First-principles data

Calculations on a neutral Lu interstitial in La3LuO6 in R-3 (40-atom cell) with r2SCAN yield a M_tot per cell of 1 μB and a largest atomic spin magnetic moment of 0.029 μB.
With GAM, we obtain for a neutral In-on-As antisite (next to 1 Ga and 3 In) in In3Ga4P4As3 in R3m (42-atom cell) (remark: doubtful: the moment doesn't fit the electron count, so bands are partly filled on this k-mesh) a M_tot per cell of 0.664 μB and a largest atomic spin magnetic moment of 0.097 μB.
With MS0, we obtain for S substituting for Br in Sr3AsClBr2 in P4/mmm (1 in 8) (remark: doubtful) a M_tot per cell of 0.487 μB and a largest atomic spin magnetic moment of 0.045 μB.
With HSE06, we obtain for a neutral V_P center in CaCsP in P4/nmm (48-atom supercell) (remark: doubtful) a M_tot per cell of 1 μB.
Calculations on a Cd_Al center (site 6 of 8) in ordered AlAs0.125Sb0.875 in P3m1 (1 out of 32) with PBEsol (remark: doubtful: the moment doesn't fit the electron count, so bands are partly filled on this k-mesh) yield a M_tot per cell of 0.517 μB and a largest atomic spin magnetic moment of 0.057 μB.
With mBJ, we obtain for a Cr_Nb center in tetragonal perovskite NbKO3 (dopant: Cr, 16.7%) a M_tot per cell of 1 μB and a largest atomic spin magnetic moment of 0.788 μB.
Calculations on Sb substituting for Si in BeAg2SiS4 in I-4 (1 in 5) with optB86b-vdW yield a M_tot per cell of 0.967 μB and a largest atomic spin magnetic moment of 0.114 μB.
Calculations on Te substituting for Br (5-fold site) in CsBeBr3 in C2/m (1 in 24) with MS2 yield a M_tot per cell of 1 μB and a largest atomic spin magnetic moment of 0.449 μB.
With PBEsol, we obtain for a neutral V_In center (site 4 of 5) in AlIn5N6 in P3m1 (36-atom supercell) a M_tot per cell of 2.999 μB and a largest atomic spin magnetic moment of 0.483 μB.
With WC, we obtain for Cd substituting for Sn in ilmenite-type ZnSnO3 in R-3 (25% Cd) a M_tot per cell of 1.999 μB and a largest atomic spin magnetic moment of 0.267 μB.
Calculations on an Al_Zn center in ZnSr2NSb in P2_1/m (1 out of 8) with r2SCAN yield a M_tot per cell of 1 μB and a largest atomic spin magnetic moment of 0.038 μB.
Calculations on a Pb_Ni center in wolframite-type MoNiO4 in P2/c (1 out of 4) with r2SCAN (remark: not the ground state) yield a M_tot per cell of 6 μB and a largest atomic spin magnetic moment of 1.682 μB.
With PBEsol, we obtain for a Pt_Ca center in K2NiF4-type Ca2SiO4 in I4/mmm (1 out of 10) a M_tot per cell of 1.998 μB and a largest atomic spin magnetic moment of 1.273 μB.
Calculations on Sb substituting for Ge in MnGaGe in P4/nmm (1 in 8) with r2SCAN (remark: doubtful) yield a M_tot per cell of 25.61 μB.
Calculations on a neutral Zn vacancy in Zn2CrAl3O8 in R-3m (28-atom cell) with BLYP yield a M_tot per cell of 4 μB and a largest atomic spin magnetic moment of 2.227 μB.
Calculations on a neutral V_As center (site 1 of 4) in ordered In0.5Ga0.5As in R3 (32-atom supercell) with LDA (remark: doubtful) yield a M_tot per cell of 0.001 μB and a largest atomic spin magnetic moment of 0.000 μB.
Calculations on a Co_Ni center in O1-NiO2 (1 out of 9) with r2SCAN+D3(BJ) yield a M_tot per cell of 1 μB and a largest atomic spin magnetic moment of 0.844 μB.
Calculations on a Fe_Ni center in NiPtW6 in P4/mmm (1 out of 4) with BEEF-vdW (remark: doubtful) yield a M_tot per cell of 2.136 μB.
Calculations on a Te_P center in MgP2H10O10 in P-1 (1 out of 4) with rVV10 yield a M_tot per cell of 1 μB and a largest atomic spin magnetic moment of 0.107 μB.
Calculations on Rb5RaK4Cu2Sb4 in Cm (close pair) with HSE06 (remark: doubtful) yield a M_tot per cell of 0.000 μB.
Calculations on a neutral N_C center (next to 1 H) in a sheet of CuC3NH4I (40-atom supercell) with r2SCAN+rVV10 yield a M_tot per cell of 1 μB and a largest atomic spin magnetic moment of 0.228 μB.
With rVV10, we obtain for a Si_O center in AgNCO in Cmcm (dopant: Si, 12.5%) a M_tot per cell of 2 μB and a largest atomic spin magnetic moment of 0.160 μB.
With r2SCAN+rVV10, we obtain for Ba substituting for Rb in RbNbOBr4 in C2 (1 in 4) a M_tot per cell of 1 μB and a largest atomic spin magnetic moment of 0.229 μB.
Calculations on a neutral V_I center (2-fold site) in Zr6CI12 in R-3 (38-atom supercell) with r2SCAN yield a M_tot per cell of 1 μB and a largest atomic spin magnetic moment of 0.234 μB.
Calculations on a Zr_Mg center in wurtzite MgSe (1 out of 36) with vdW-DF yield a M_tot per cell of 1.989 μB and a largest atomic spin magnetic moment of 1.486 μB.
With PBEsol, we obtain for a Ta_Cd center in CdAs2 in I4_122 (1 out of 8) (remark: doubtful: the moment doesn't fit the electron count, so bands are partly filled on this k-mesh) a M_tot per cell of 0.852 μB and a largest atomic spin magnetic moment of 0.462 μB.
With r2SCAN, we obtain for a neutral V_Y center in RuYKH6 in F-43m (72-atom supercell) a M_tot per cell of 3 μB and a largest atomic spin magnetic moment of 0.366 μB.
Calculations on a C_O center in reidite (ZrSiO4) (1 out of 16) with AM05 yield a M_tot per cell of 2 μB and a largest atomic spin magnetic moment of 1.083 μB.
Calculations on a neutral V_Bi center (8-fold site) in Bi2Ba5O2 in P4/mmm (36-atom supercell) with DD-r2SCANH (remark: doubtful) yield a M_tot per cell of 1 μB.
Calculations on a F_O center (next to 1 Ru) in Ru2CaBa3O9 in P6_3/mmc (1 out of 18) with r2SCANh (remark: not the ground state) yield a M_tot per cell of 7 μB and a largest atomic spin magnetic moment of 1.633 μB.
With PBEsol, we obtain for an Ag_Cd center (site 4 of 6) in ordered CdS0.5Te0.5 in Pm (1 out of 12) (remark: doubtful: the moment doesn't fit the electron count, so bands are partly filled on this k-mesh) a M_tot per cell of 0.541 μB and a largest atomic spin magnetic moment of 0.062 μB.
Calculations on Te substituting for Ga in hexagonal InGaO3 in P63/mmc (12.5% Te) with r2SCAN (remark: doubtful: the moment doesn't fit the electron count, so bands are partly filled on this k-mesh) yield a M_tot per cell of 0.749 μB and a largest atomic spin magnetic moment of 0.128 μB.